DFT results

## ScTa₃Zr₂ (P6̄2m)
GGA-PBEsol results
lowest optical phonon at the zone centre (negative if imaginary): -46.23 cm⁻¹

## KLaCs₂I₆ (R3)
r²SCAN results
lowest optical phonon at the zone centre (negative if imaginary): 10.98 cm⁻¹
mean electronic relative permittivity: 2.999
long-wavelength refractive index (mean over directions): 1.732
birefringence (extraordinary less ordinary index): -0.003

## Mo₆AlGe (Pm3̄)
HSE results
lowest optical phonon at the zone centre (negative if imaginary): 148.2 cm⁻¹

## Fr₂KBiH₂F₄ (I4/mmm)
PET-MAD-S 1.6 (machine-learned potential) results
lowest optical phonon at the zone centre (negative if imaginary): 22.40 cm⁻¹

## W₂IrPt (P4/mmm)
PET-OMat-S (machine-learned potential) results
lowest optical phonon at the zone centre (negative if imaginary): 91.23 cm⁻¹

## Cu₂SiS₂Se (Imm2)
PET-OMAD-S (machine-learned potential) results
lowest optical phonon at the zone centre (negative if imaginary): 69.53 cm⁻¹

## NbPd4 (I4/m), -1.5% biaxial strain in the (001) plane, other dimensions held
PET-OMat-S (machine-learned potential) results
lowest optical phonon at the zone centre (negative if imaginary): 135.8 cm⁻¹

## YScCdAg (P4mm)
PET-MAD-S 1.6 (machine-learned potential) results
lowest optical phonon at the zone centre (negative if imaginary): 87.40 cm⁻¹

## InGa₃BAs₅ (R3m)
GGA-PBEsol results
lowest optical phonon at the zone centre (negative if imaginary): 36.35 cm⁻¹

## LaCoZn (P-6m2), on the lattice of LaIrZn
GGA-PBEsol results
lowest optical phonon at the zone centre (negative if imaginary): 84.75 cm⁻¹

## ordered Ta₀.₅Nb₀.₅SiC₂ (P3m1), (101̄0)-plane biaxial strain: -4.5%
PET-OMat-S (machine-learned potential) results
lowest optical phonon at the zone centre (negative if imaginary): 45.58 cm⁻¹

## W₈Hg (I4/mmm), +2.4% [001] uniaxial strain
GGA-PBEsol results
lowest optical phonon at the zone centre (negative if imaginary): 66.87 cm⁻¹